In₂PdHf (space group P4/mmm), germanium at the indium position, 1 in 16 by r²SCAN => near-Fermi-level density of states (DOS, window half-width ≈ 0.4 eV) 0.374 states/eV per atom
HfTe (space group P4/nmm), Mo substituting for Hf, 1 in 16 by r²SCAN+D3(BJ) => near-Fermi-level density of states (DOS, window half-width ≈ 0.4 eV) 0.503 states/eV per atom
PtHoSi (space group Pnma) by TASK => near-Fermi-level density of states (DOS, window half-width ≈ 0.4 eV) 0.812 states/eV per atom, spin polarization ratio near the Fermi energy -57.25 %, highest spin magnetic moment among all atomic sites 3.799 μ_B
Ga₄NAs₃ (space group Amm2), silicon at the gallium position (next to 2 N), 1 in 16 by r²SCAN+SOC => near-Fermi-level density of states (DOS, window half-width ≈ 0.4 eV) 0.092 states/eV per atom
Mo₅V₃ (space group P4/mmm) by GGA-PBEsol => near-Fermi-level density of states (DOS, window half-width ≈ 0.4 eV) 0.622 states/eV per atom, Hill shear modulus 103.9 GPa, E_Hill 274.3 GPa, stiffness matrix element C11 457.5 GPa, stiffness matrix element C12 147.3 GPa, stiffness matrix element C13 154.5 GPa
Ta8W (space group I4/mmm), neutral N interstitial, 27-atom cell by r²SCAN+D3(BJ)-ATM => near-Fermi-level density of states (DOS, window half-width ≈ 0.4 eV) 0.969 states/eV per atom
Ni₈LaP₂ (space group C2/m) by r²SCAN => near-Fermi-level density of states (DOS, window half-width ≈ 0.4 eV) 0.732 states/eV per atom
Mo₃TaSe₇Te (space group P1), arsenic at the selenium position (site 1 of 7), 1 in 14 by optB88-vdW => near-Fermi-level density of states (DOS, window half-width ≈ 0.4 eV) 0.477 states/eV per atom
In₃Pd₂ (space group P-3m1), lead at the indium position (6-fold site), 11.1% Pb by WC => near-Fermi-level density of states (DOS, window half-width ≈ 0.4 eV) 0.297 states/eV per atom
TiTaN (space group P3m1), C substituting for N, 1 in 9 by GGA-PBEsol => near-Fermi-level density of states (DOS, window half-width ≈ 0.4 eV) 0.400 states/eV per atom
MoZrHfGe₂ (space group Cmmm) by SCAN => near-Fermi-level density of states (DOS, window half-width ≈ 0.4 eV) 0.328 states/eV per atom
GaPt₇Ca₂Si₃ (space group I-4m2), hafnium at the calcium position, 1 in 4 by HISS => near-Fermi-level density of states (DOS, window half-width ≈ 0.4 eV) 0.212 states/eV per atom
BiNiHf (space group Pmma) by N12 (remark: doubtful: the average over energy may be far from the value at the Fermi level itself, and can even change the other way) => near-Fermi-level density of states (DOS, window half-width ≈ 0.4 eV) 0.609 states/eV per atom
Pt₈Te (space group I4/mmm) by r²SCAN => near-Fermi-level density of states (DOS, window half-width ≈ 0.4 eV) 0.890 states/eV per atom
Fe2Co2Pt (space group R3m), neutral Pt-on-Fe antisite (next to 6 Co and 6 Fe), 35-atom cell by r²SCAN => near-Fermi-level density of states (DOS, window half-width ≈ 0.4 eV) 0.736 states/eV per atom, spin polarization ratio near the Fermi energy -60.60 %, total spin moment m_s of the cell 66.47 μ_B, highest spin magnetic moment among all atomic sites 3.099 μ_B
PtTi₃Si₄ (space group Pm), tantalum at the titanium position (site 3 of 3), 1 in 12 by optB88-vdW => near-Fermi-level density of states (DOS, window half-width ≈ 0.4 eV) 0.603 states/eV per atom